DFT results

CuReO4 (copper(I) perrhenate) (Cmcm) by r2SCAN+rVV10 => density 6.65 g/cm³, cohesive energy 5.35 eV/atom; vs experimental value: CuReO4 (phase not stated): density = 5.7 g/cm³
LaPd (I41/amd) by GGA-PBE => density 7.83 g/cm³, energy above competing phases 22 meV/atom, cohesive energy 4.77 eV/atom, states at Fermi level 0.95 per eV per atom
SnCs2Cl4 (Fmm2) by r2SCAN+rVV10 => density 3.36 g/cm³, energy above competing phases 31 meV/atom, cohesive energy 3.34 eV/atom
Ni12Th5Ac2 (P6/mmm) by r2SCAN+rVV10 => magnetic moment 0.00 μB per atom
CuYAs2 (P4/nmm) by r²SCAN => density 6.70 g/cm³, energy above competing phases -22 meV/atom, cohesive energy 4.37 eV/atom, states at Fermi level 0.21 per eV per atom
MnIBr (P2221) by r2SCAN+rVV10 => volume 34.5 Å³ per atom
HfO2: polar orthorhombic HfO2 with 1 O, 1 Si, 1 Y and 1 H added, and 2 Hf removed, in charge state −2, structure c130b4 by r²SCAN => energy from the start -0.55 eV
BiBa2Sb2 (Immm) by GGA-PBE => magnetic moment 0.00 μB per atom